Calculated properties

HSE06 on r2SCAN geometries gives an H on metal at interstitial H (charge -1) in amorphous oxide with a metal composition of In:Ga:Zn = 5:1:3 (remark: such values missed their lab check, which had only other elements; a learned potential made the glass; some sites include a lasting rearrangement of the glass; most sites probably have a lower form) a mean magnitude of the ²H quadrupolar coupling constant C_Q over 24 sites of 0.053 MHz, a lowest absolute value of C_Q(²H) across 24 sites of 0.023 MHz, a highest absolute value of C_Q(²H) across 24 sites of 0.099 MHz, a 1σ variation over 24 sites in the unsigned ²H NMR quadrupolar coupling C_Q of 0.021 MHz, a mean absolute value of C_Q(H-2) over the 8 sites bonded to 2 In of 0.053 MHz and a mean magnitude of the nuclear quadrupole coupling constant C_Q of ²H over the 8 sites bonded to 1 In and 1 Zn of 0.057 MHz.
PBEsol ΔSCF on r2SCAN+rVV10 geometries gives a surface Hf atom (bonded to 4 O, and to O of the adsorbate; 0.9 Å below the adsorbate-free surface's top heavy atom) beside reacted HCOOH (split into CHO2 (on Hf) and H (on O)) on bare monoclinic-phase HfO₂ (001) substrate (areal coverage of 0.95 per square nanometer) (remark: its lab check passed, but had no case like this; the surface is metastable, as it has a lower form; its calibration, in a metal, may not carry over; other products may be lower; less sure for a transition metal in a compound) a Hf 4f7/2 binding energy (referenced to the vacuum level of the adsorbate-free surface, calibrated to one measured line) of 21.91 eV.
r2SCAN+rVV10 gives the band of the bend of OH bonded to Hf and two Zr (mixed with the bend of OH bonded to two Zr; the higher in wavenumber of 2 such; one mode per cell) at the reacting site after the step O-H* + HfCl4 → O-HfCl3* + HCl on hydroxylated (001) face of monoclinic-phase ZrO₂ with bridge-bonded OH at an areal density of 7.5 nm⁻² (lateral cell size 1.1 nm²) (remark: not checked against measurements; the product may have lower forms) an infrared band strength per cell for out-of-plane polarisation of 68 km/mol.
r²SCAN predicts that the recoil ejection of H from the surface of H-terminated Si₀.₅Ge₀.₅(100)-(2×1) (one H per dimer atom) after addition of 4.9 HCl per nm² (H atom 1.98 Å below the topmost atom, with 1 H-Ge bond to the surface, recoil along the outward surface normal, 1.22 nm² cell, 0 K) has a hydrogen–germanium bond length to the surface before the kick of 1.53 Å and a net atomic charge from Bader analysis of the H atom about to be kicked of -0.25 e.
binary-encounter-Bethe (BEB) theory on G0W0 levels//ωB97X-D3(BJ) predicts that gaseous MoCl5(OH) (name: pentachloro(hydroxo)molybdenum) (remark: not checked against measurements) has a maximum total electron-impact ionization cross section of 24.2 Å² and an incident electron energy at maximum ionization cross section of 70 eV.
r²SCAN gives N on S's site next to W on Mo's site in 2H-MoS2 [P63/mmc] (2H polytype, at the measured lattice, charge 0, Cs symmetry, atom: the defect's N, with 1 W and 2 Mo as neighbours) an on-site force constant along the stiffest axis (all other atoms fixed) of 17.9 eV/Å², an on-site force constant along the intermediate principal axis (all other atoms fixed) of 15.9 eV/Å² and an on-site IFC (softest axis, other atoms fixed) of 14.8 eV/Å².
HSE06 gives a single Si vacancy in the near-interface region of Si₃N₄ on (001)-oriented Si (on the Si side, 9.3 Å from interface 1, site with 4 Si nearest neighbors, Fermi level at the Si valence band maximum, Si reservoir) (remark: one site in one model; a nearby site is lower; a lower state of another sort isn't counted; not checked against measurements) a formation energy, charge state 0 of 4.14 eV.
DD-r2SCAN predicts that the complex formed by C substituting for O and Mg substituting for Hf in ordered Hf₀.₅Zr₀.₅O₂ [Pc] (ordered phase of the alloy, minimum-energy defect configuration at each q) (remark: the supercell may bias an open shell's anisotropy; not checked against measurements) has a dΔE_f/dε for (001) in-plane biaxial strain (positive in tension), q = -1, ε_F = 0 at the VBM of -1 meV/% and a formation energy change per unit tensile strain under [100] uniaxial stress, q = -1, E_F at the valence band maximum of 71 meV/%.